Compound & Space group & Theory & Result \\
\hline
Mn3WO6 & R3 & r2SCAN+U & mean Bader charge (Mn) 1.56 e; mean Bader charge (W) 3.16 e; mean Bader charge (O) -1.31 e \\
Mg4AuGa3 & P4/mmm & r²SCAN & mean Bader charge (Mg) 1.57 e; mean Bader charge (Au) -2.18 e; mean Bader charge (Ga) -1.37 e \\
Pt3Ag3Au & P63/m & r²SCAN & mean Bader charge (Pt) -0.18 e; mean Bader charge (Ag) 0.24 e; mean Bader charge (Au) -0.19 e \\
Ba2TlSbS5 & Cmc2_1 & r2SCAN+rVV10 & mean Bader charge (Tl) 0.88 e; mean Bader charge (Ba) 1.50 e; mean Bader charge (Sb) 1.25 e; mean Bader charge (S) -1.03 e \\
Ga4Ir2Sc & R-3m & r²SCAN & mean Bader charge (Sc) 1.56 e; mean Bader charge (Ir) -1.60 e; mean Bader charge (Ga) 0.41 e \\
SrWNiP2 & I-4m2 & r²SCAN & mean Bader charge (Sr) 1.44 e; mean Bader charge (W) 0.79 e; mean Bader charge (Ni) 0.01 e; mean Bader charge (P) -1.12 e \\
Ca3Ag2Ga4 & C2/m & r²SCAN & mean Bader charge (Ca) 1.37 e; mean Bader charge (Ag) -0.85 e; mean Bader charge (Ga) -0.60 e \\
Pd12TaZr3 & P4/mmm & r²SCAN & mean Bader charge (Zr) 1.80 e; mean Bader charge (Ta) 1.52 e; mean Bader charge (Pd) -0.58 e \\
PuLiRb2Br5 & Cmc2_1 & r2SCAN+U & mean Bader charge (Rb) 0.85 e; mean Bader charge (Li) 0.90 e; mean Bader charge (Pu) 1.50 e; mean Bader charge (Br) -0.82 e \\
AlZnCuCa & R3m & r²SCAN & mean Bader charge (Ca) 1.40 e; mean Bader charge (Cu) -1.47 e; mean Bader charge (Zn) -0.93 e; mean Bader charge (Al) 1.00 e \\
AgGd2 & I4/mmm & r²SCAN & mean Bader charge (Gd) 0.78 e; mean Bader charge (Ag) -1.53 e \\
FeSr2O3S & P4/nmm & r²SCAN & mean Bader charge (Sr) 1.57 e; mean Bader charge (Fe) 1.77 e; mean Bader charge (O) -1.26 e; mean Bader charge (S) -1.14 e \\
Zn3AgSr2 & Fmmm & r²SCAN & mean Bader charge (Sr) 1.36 e; mean Bader charge (Ag) -0.94 e; mean Bader charge (Zn) -0.60 e \\
C9H12N2O5 & C2 & r2SCAN+rVV10 & mean Bader charge (C) 0.62 e; mean Bader charge (H) 0.26 e; mean Bader charge (O) -1.25 e; mean Bader charge (N) -1.21 e \\
MoSnMgO6 & P4_2nm & r²SCAN & mean Bader charge (Mg) 1.77 e; mean Bader charge (Sn) 2.63 e; mean Bader charge (Mo) 2.94 e; mean Bader charge (O) -1.22 e \\
U3CdRb4O12 & Im-3m & r²SCAN & mean Bader charge (Rb) 0.85 e; mean Bader charge (Cd) 1.38 e; mean Bader charge (U) 2.97 e; mean Bader charge (O) -1.14 e \\
ZnIrRhSc & F-43m & r²SCAN & mean Bader charge (Sc) 1.60 e; mean Bader charge (Rh) -0.74 e; mean Bader charge (Ir) -1.27 e; mean Bader charge (Zn) 0.40 e \\
Ni14ZnGa & Amm2 & r²SCAN & mean Bader charge (Ni) -0.04 e; mean Bader charge (Zn) 0.26 e; mean Bader charge (Ga) 0.36 e \\
AlFeSi & I4mm & r²SCAN & mean Bader charge (Fe) -1.08 e; mean Bader charge (Al) 1.97 e; mean Bader charge (Si) -0.89 e \\
Ga6Sm & P4/nbm & r²SCAN & mean Bader charge (Sm) 1.42 e; mean Bader charge (Ga) -0.24 e \\
Al2Ga2NiY & Cmcm & r²SCAN & mean Bader charge (Y) 1.58 e; mean Bader charge (Ni) -3.10 e; mean Bader charge (Ga) -0.50 e; mean Bader charge (Al) 1.27 e \\
Pt5Ta4Mg & P4/mmm & r²SCAN & mean Bader charge (Mg) 1.60 e; mean Bader charge (Ta) 1.20 e; mean Bader charge (Pt) -1.28 e \\
Mn2NiO6 & C2/m & r2SCAN+U+rVV10 & mean Bader charge (Ni) 1.54 e; mean Bader charge (Mn) 1.99 e; mean Bader charge (O) -0.92 e \\
InAu2Zr2 & P4/mbm & r²SCAN & mean Bader charge (Zr) 1.70 e; mean Bader charge (Au) -1.66 e; mean Bader charge (In) -0.08 e \\